{"compound": "Ba₂Bi₂O₅", "space_group": "Pbam", "method": "r2SCAN+rVV10", "volume [Å³/atom]": 17.8}
{"compound": "Ca2Sb", "space_group": "I4/mmm", "method": "r2SCAN+rVV10", "density [g/cm³]": 3.58, "energy above competing phases [meV/atom]": -3, "cohesive energy [eV/atom]": 3.47, "experiment": "Ca2Sb (I4mm): density = 3.65 g/cm³ (single crystal)"}
{"compound": "Au on Pd(100), at 365 K and 0.1 ML/s", "method": "PBE hop and exchange barriers with kinetic Monte Carlo", "atoms swapped into the seed [%]": 0.0}
{"compound": "Tl₃SbS₃", "space_group": "R3m", "method": "r2SCAN+rVV10", "energy of formation [eV/atom]": -0.43}